Computed values

With r2SCAN+rVV10, we obtain for the reaction Si-O + HF → Si-F + H-O of one molecule with one Si-O bond in Si27C18O45H54 model of organosilicate glass (SiCOH) with a methyl-to-silicon ratio of 2:3 (for one representative 1.63 Å Si–O bond, attacked Si coordinated by 3 O and 1 C, leaving O by 2 Si, Si–O–Si angle 148°) (remark: the glass is a bond-switching model) a change in zero-point energy on forming the prereaction complex from the gas-phase molecule and the empty glass of 0.08 eV and a zero-point contribution to the energy of reaction (referenced to the isolated molecule and pristine glass) of 0.10 eV.

With r2SCAN+rVV10, we obtain for the reaction P-O + HCl → P-Cl + H-O of one molecule with one P-O bond in phosphorus-doped oxide (PSG) with 1 P per 8 Si (Si32P4O74 cell) (attack at P 4-fold coordinated by O, leaving O linked to 1 P and 1 Si with a 143° bond angle, one 1.58 Å bond chosen for low product energy) (remark: the glass is a bond-switching model) a change in zero-point energy on forming the prereaction complex from the gas-phase molecule and the empty glass of 0.06 eV and a zero-point contribution to the energy of reaction (referenced to the isolated molecule and pristine glass) of 0.14 eV.

With r2SCAN+rVV10, we obtain for the reaction Si-H + H2O → Si-OH + H2 of one molecule with one Si-H bond in a-SiCN:H with 39 at.% H (modeled as Si36N22C28H54) (one site selected as typical, initial bond length 1.49 Å, attacked Si linked to 1 H and 3 C, leaving-group H to 1 Si) (remark: the glass is a bond-switching model) a change in zero-point energy on forming the prereaction complex from the gas-phase molecule and the empty glass of 0.07 eV, a ZPE correction to the TS energy (relative to the gas-phase molecule and the empty glass) of -0.04 eV and a ΔZPE of reaction (free gas + empty glass → reacted glass + gas-phase by-product) of -0.15 eV.

With r2SCAN+rVV10, we obtain for the reaction Si-C + H2 → Si-H + H-C of one molecule with one Si-C bond in hydrogenated amorphous silicon carbide (SiC:H) with 42% H (modelled as Si40C44H60) (at one 1.97 Å bond picked for a low transition state, with the attacked Si bonded to 3 C and 1 Si, and the leaving C to 2 H and 2 Si at angles of 103°, 110° and 130° to the bond) (remark: the glass is a bond-switching model) a change in zero-point energy on forming the prereaction complex from the gas-phase molecule and the empty glass of 0.15 eV and a zero-point contribution to the energy of reaction (referenced to the isolated molecule and pristine glass) of 0.28 eV.

With r2SCAN+rVV10, we obtain for the reaction B-N + HF → B-F + H-N of one molecule with one B-N bond in a-SiBCN containing 8 at.% H (Si28B24N54C8H10 cell) (at one 1.45 Å bond picked for a low transition state and for a low product, with the attacked B bonded to 3 N, and the leaving N to 1 H and 2 B at angles of 104° and 118° to the bond) (remark: the glass is a bond-switching model; this glass's gap and easiest reactions may be those of defects) a change in zero-point energy on forming the prereaction complex from the gas-phase molecule and the empty glass of 0.07 eV.

With r2SCAN+rVV10, we obtain for the reaction Ge-O + HF → Ge-F + H-O of one molecule with one Ge-O bond in amorphous GeO2 (at one 1.77 Å bond picked for a low product, with the attacked Ge bonded to 4 O, and the leaving O to 2 Ge at an angle of 114° to the bond) (remark: a learned potential made the glass) a change in zero-point energy on forming the prereaction complex from the gas-phase molecule and the empty glass of 0.05 eV, a ZPE correction to the TS energy (relative to the gas-phase molecule and the empty glass) of 0.01 eV and a zero-point contribution to the energy of reaction (referenced to the isolated molecule and pristine glass) of 0.11 eV.

With r2SCAN+rVV10, we obtain for the reaction Si-O + H2O → Si-OH + H-O of one molecule with one Si-O bond in SiO2 in non-crystalline form (a single typical 1.63 Å bond between the attacked Si (bound to 4 O) and the leaving O (bound to 2 Si, bond angle 126°)) (remark: a learned potential made the glass) a change in zero-point energy on forming the prereaction complex from the gas-phase molecule and the empty glass of 0.09 eV, a ZPE correction to the TS energy (relative to the gas-phase molecule and the empty glass) of 0.00 eV and a zero-point contribution to the energy of reaction (referenced to the isolated molecule and pristine glass) of 0.11 eV.

With r2SCAN+rVV10, we obtain for the reaction Si-H + HF → Si-F + H2 of one molecule with one Si-H bond in amorphous H12Si108 (a-Si:H, 10 at.% H) (at one 1.5 Å bond picked for a low product, with the attacked Si bonded to 1 H and 3 Si, and the leaving H to 1 Si) (remark: a learned potential made the glass; some cells of the glass have a lower form) a change in zero-point energy on forming the prereaction complex from the gas-phase molecule and the empty glass of 0.04 eV, a ZPE correction to the TS energy (relative to the gas-phase molecule and the empty glass) of -0.05 eV and a ΔZPE of reaction (free gas + empty glass → reacted glass + gas-phase by-product) of -0.12 eV.

Calculations on the reaction Si-O + H2O → Si-OH + H-O of one molecule with one Si-O bond in CaMgSi2O6 in non-crystalline form (at a 1.59 Å scissile bond chosen as representative, where the attacked silicon has 4 O ligands and the leaving oxygen binds 1 Si and 2 Ca at 129° and 130° to the bond) with r2SCAN+rVV10 (remark: a learned potential made the glass; other bonds change too) yield a change in zero-point energy on forming the prereaction complex from the gas-phase molecule and the empty glass of 0.12 eV.

Calculations on the reaction C=C + H2O → C(OH)-CH of one molecule with one C=C bond in amorphous carbon hydrogenated to 36 at.% H (model composition C96H54) (at one 1.35 Å bond picked for a low transition state, with the attacked C bonded to 3 C, and the double bond's other C to 3 C at angles of 109° and 115° to the bond) with r2SCAN+rVV10 (remark: the glass is a bond-switching model) yield a change in zero-point energy on forming the prereaction complex from the gas-phase molecule and the empty glass of 0.09 eV, a ZPE correction to the TS energy (relative to the gas-phase molecule and the empty glass) of -0.02 eV and a zero-point contribution to the energy of reaction (referenced to the isolated molecule and pristine glass) of 0.15 eV.

Calculations on the reaction Si-CH3 + H2 → Si-H + CH4 of one molecule with one Si-CH3 bond in organosilicate glass (SiCOH) with CH3/Si = 1 (Si22C22O33H66 model) (one typical bond, r = 1.84 Å, θ(Si–C–X) = 110°/111°/113°, nearest neighbors of attacked Si: 3 O and 1 C, of leaving C: 3 H and 1 Si) with r2SCAN+rVV10 (remark: the glass is a bond-switching model) yield a change in zero-point energy on forming the prereaction complex from the gas-phase molecule and the empty glass of 0.08 eV and a ΔZPE of reaction (free gas + empty glass → reacted glass + gas-phase by-product) of 0.19 eV.

Calculations on the reaction Si-F + HCl → Si-Cl + HF of one molecule with one Si-F bond in FSG dielectric (SiOF) with [F] = 7 at.% (Si36F8O68) (one 1.58 Å bond chosen for a low-energy saddle point, first shell of the attacked Si: F at 1.58 Å and O at 1.61, 1.61 and 1.61 Å, first shell of the leaving F: 1 Si) with r2SCAN+rVV10 (remark: the glass is a bond-switching model) yield a change in zero-point energy on forming the prereaction complex from the gas-phase molecule and the empty glass of 0.05 eV, a ZPE correction to the TS energy (relative to the gas-phase molecule and the empty glass) of 0.00 eV and a ΔZPE of reaction (free gas + empty glass → reacted glass + gas-phase by-product) of 0.03 eV.

With r2SCAN+rVV10, we obtain for the reaction Si-Si + HF → Si-F + H-Si of one molecule with one Si-Si bond in silicon-rich amorphous SiN:H containing 13 at.% hydrogen (modeled as Si52N56H16) (at one representative 2.33 Å bond, attacked Si coordinated to 3 N and 1 Si, leaving Si coordinated to 2 N and 2 Si at 102°, 111° and 134° to that bond) (remark: the glass is a bond-switching model) a change in zero-point energy on forming the prereaction complex from the gas-phase molecule and the empty glass of 0.07 eV and a zero-point contribution to the energy of reaction (referenced to the isolated molecule and pristine glass) of 0.08 eV.

With r2SCAN+rVV10, we obtain for the reaction Si-O + HF → Si-F + H-O of one molecule with one Si-O bond in a-SiO_x with x = 1.5 (simulation cell: Si44O66) (a single typical 1.64 Å bond between the attacked Si (bound to 4 O) and the leaving O (bound to 2 Si, bond angle 124°)) (remark: the glass is a bond-switching model) a change in zero-point energy on forming the prereaction complex from the gas-phase molecule and the empty glass of 0.07 eV and a zero-point contribution to the energy of reaction (referenced to the isolated molecule and pristine glass) of 0.11 eV.

Calculations on the reaction Si-N + H2S → Si-SH + H-N of one molecule with one Si-N bond in Si3N4 in non-crystalline form (one representative bond, d(Si–N) = 1.81 Å, forming ∠Si–N–Si = 114° and 125°, attacked Si bound to 4 N, leaving N to 3 Si) with r2SCAN+rVV10 (remark: a learned potential made the glass; other bonds change too) yield a change in zero-point energy on forming the prereaction complex from the gas-phase molecule and the empty glass of 0.16 eV and a zero-point contribution to the energy of reaction (referenced to the isolated molecule and pristine glass) of 0.19 eV.

With r2SCAN+rVV10, we obtain for the reaction Si-O + NH3 → Si-NH2 + H-O of one molecule with one Si-O bond in SiCO glass without hydrogen (carbon content 9 at.%, represented by Si42C10O64) (one 1.68 Å bond screened for low saddle-point and product energies, nearest neighbours 3 O plus 1 C for the attacked Si and 2 Si for the leaving O, whose bond angle is 125°) (remark: the glass is a bond-switching model) a change in zero-point energy on forming the prereaction complex from the gas-phase molecule and the empty glass of 0.14 eV, a ZPE correction to the TS energy (relative to the gas-phase molecule and the empty glass) of 0.09 eV and a zero-point contribution to the energy of reaction (referenced to the isolated molecule and pristine glass) of 0.09 eV.